First-principles data

We ran r2SCAN+rVV10 on Li adatom on a free-standing 1H-WSe₂ monolayer containing a single top-layer Se vacancy (at the highest point of the minimum-energy path through the sheet) (remark: the path crosses beside the opening) and found that its deformation energy of the sheet is 1.93 eV. When interstitial N (2.1 Å into the monoclinic HfO2(010) from the electrode's outer plane; nearest its centre are N at 0.0 Å, Ti at 2.1 Å and Hf at 2.2 Å) in a stack of HfO₂ (monoclinic, (010) orientation) between TiN(001) electrode layers is calculated with PBEsol on r2SCAN geometries (remark: atoms' shifts narrowly missed their lab check; one small model of the interface; the stack has a lower, rebuilt form; includes a wider rearrangement of the stack; atoms move off their sites), the initial-state O 1s binding-energy shift caused by the defect (one atom 3.1 Å from the defect's centre) is -0.55 eV and the initial-state O 1s binding-energy shift caused by the defect (one atom 3.2 Å from the defect's centre) is -0.19 eV. When an isolated pair of neutral Li and Cu atoms (lowest electronic state found, relative to the separate atoms) is calculated with scalar-relativistic Hartree-Fock (remark: not checked against measurements), the interaction energy (0.3 Å apart) is 726.6 eV, the interaction energy (0.35 Å apart) is 491.6 eV, the interaction energy (0.4 Å apart) is 347.1 eV, the interaction energy (0.45 Å apart) is 253.8 eV, the interaction energy (0.5 Å apart) is 190.4 eV and the interaction energy (0.6 Å apart) is 111.0 eV. When the reaction AlH2(Me-amd)* → AlH2* + Me-amd* on Al-terminated RuAl(100) (Me-amd: N,N'-dimethylacetamidinate) is calculated with harmonic transition-state theory on r2SCAN+rVV10//rev-vdW-DF2 (remark: the same calculation in rev-vdW-DF2 missed its lab check on barriers; the saddle is mainly another motion than the bond's breaking), the log10 of the forward rate constant in s⁻¹ (200 °C) is 5.9, the log10 of the forward rate constant in s⁻¹ (300 °C) is 7.1, the log10 of the forward rate constant in s⁻¹ (400 °C) is 7.9, the log10 of the backward rate constant in s⁻¹ (300 °C, per site at unit coverages) is 9.2 and the log10 of the reaction probability per collision from the gas (300 °C) is 0.0. When charge-compensated Mo-doped polar orthorhombic HfO₂ (Pca2_1) with Mo on 12.5% and vacancies on 6.25% of the cation sites (fully relaxed at zero stress, one Hf₂₆Mo₄O₆₄ special quasirandom structure, uniform switching path that exchanges the polar and spacer layers) is calculated with GGA-PBEsol (remark: not checked against measurements), the switching barrier is 34.1 meV per formula unit, the energy of the reversed state relative to the start, with the dopants left in place is 7.2 meV per formula unit and the spontaneous polarization (half the charge switched along c) is 43.4 μC/cm². We ran rev-vdW-DF2 on O on Te's site in free-standing monolayer 2H-MoTe2 (remark: not checked against measurements) and found that its formation energy when neutral (from O2 gas and solid Te) is -1.95 eV. We ran rev-vdW-DF2//r2SCAN+rVV10 on the reaction Hf(OiPr)4 → C12H27HfO4* + H* (by C-H scission; Hf(OiPr)4 = tetraisopropoxohafnium) on bare C54-TiSi2(001) (1.57 nm² cell) (remark: r2SCAN+rVV10 missed its lab check on barriers; the slab has a lower form) and found that its transition-state energy (relative to the separated reactants) is -2.77 eV. When gaseous Ru(CO)3(NMe3) (name: tricarbonyl(trimethylamine)ruthenium) is calculated with r2SCAN-D4//ωB97X-D3(BJ) (remark: not checked against measurements), the vertical ionization energy is 7.54 eV, the adiabatic ionization energy is 6.83 eV, the vertical electron affinity is 0.50 eV, the adiabatic electron affinity is 0.87 eV and the anion vertical detachment energy is 1.45 eV. We ran r²SCAN on the Ta(Al) defect in Al (Fm3̄m) (supercell size: 108 sites) and found that its Bader charge of Ta is -1.00 e, its shortest Ta-Al distance is 2.81 Å, its displacement of Ta off the lattice site is 0.00 Å, its coordination number of Ta is 12, its relaxation volume is 1.5 Å³ and its isotropic value of the elastic dipole tensor is 0.8 eV. We ran r²SCAN on the inclusion of four hexagonally stacked layers on (111) in SiC (F4̄3m) (two-interface total) (remark: not checked against measurements) and found that its fault energy is 52.7 mJ/m² and its fault energy before relaxation is 56.7 mJ/m². When an O atom (bonded to 1 In and 3 Zn; 3.59 Å from the defect) at an O vacancy holding two H (charge +2; as one H on metal and a hydroxyl; the missing O was bonded to 2 In and 2 Zn; nearest metals Zn at 2.0 Å, In at 2.1 Å, In at 2.6 Å, Zn at 3.0 Å and Zn at 3.0 Å) in amorphous In-Zn oxide (In:Zn = 1:2) is calculated with r²SCAN (remark: not checked against measurements; a learned potential made the glass; without the cell's charged background, about 0.2 eV higher per unit of positive charge; with the core hole its sign may differ), the initial-state O 1s binding-energy shift (relative to its element's mean in the defect-free film) is 0.59 eV and the initial-state O 1s binding-energy shift (relative to the same atom without the defect) is -0.09 eV. We ran PBEsol on HSE06 geometries on the mean line of the regular Ge atoms inside the amorphous GeO2 in a stack of model 2 of the GeO₂/Ge(001) interface (remark: one small model of the interface) and found that its standard deviation over atoms of the initial-state Ge 2p shift is 0.08 eV.